formula & symmetry & case & theory & result & experiment \\
\hline
Zr2Sn3SSe9 & P3m1 & - & r²SCAN+D3(BJ) & ρ_calc 5.538 g/cm^3; average nearest-neighbor distance 2.686 Å; a-axis lattice constant 3.793 Å; unit cell dimension c 30.83 Å; average nearest-neighbor distance at the 6-coordinate Sn site 2.687 Å & - \\
In2Ir2Ca & I4/mmm & I4/mmm starting geometry & GGA-PBEsol & ρ_calc 10.23 g/cm^3; average nearest-neighbor distance 2.703 Å; a-axis lattice constant 4.383 Å; unit cell dimension c 11.05 Å; minimum nearest-neighbour distance for Ir 2.404 Å & - \\
Fe3As & Pm-3n & - & r²SCAN & ρ_calc 8.137 g/cm^3; average nearest-neighbor distance 2.381 Å; a-axis lattice constant 4.625 Å; minimum nearest-neighbour distance for Fe 2.313 Å & - \\
GaFeMnW & F-43m & - & GGA-PBEsol & ρ_calc 12.38 g/cm^3; average nearest-neighbor distance 2.513 Å; a-axis lattice constant 5.804 Å; average nearest-neighbor distance at the 8-coordinate Ga site 2.513 Å & - \\
Ni3Co2 & I4/mmm & - & GGA-PBEsol & ρ_calc 9.421 g/cm^3; a-axis lattice constant 2.431 Å; average nearest-neighbor distance at the 12-coordinate Co site 2.443 Å & Co0.4Ni0.6 (alloy, Fm-3m): density 9 g/cm³ (film, electrodeposited) \\
TiSc2As3 & P-3m1 & - & r²SCAN & ρ_calc 5.181 g/cm^3; average nearest-neighbor distance 2.669 Å; a-axis lattice constant 3.790 Å; unit cell dimension c 9.338 Å; average nearest-neighbor distance at the 6-coordinate As site 2.686 Å & - \\
TiScO3 & Pmn2_1 & - & HSE06 & ρ_calc 4.812 g/cm^3; average nearest-neighbor distance 2.051 Å; a-axis lattice constant 2.924 Å; b-axis lattice constant 5.827 Å; unit cell dimension c 11.41 Å; average distance from the Ti site to its first coordination shell 2.165 Å & - \\
Pb4Au4Sr3Ba & C2/m & - & r²SCAN & ρ_calc 9.404 g/cm^3; average nearest-neighbor distance 3.035 Å; a-axis lattice constant 18.86 Å; b-axis lattice constant 4.939 Å; unit cell dimension c 8.541 Å; conventional-cell β 116.5 ° & - \\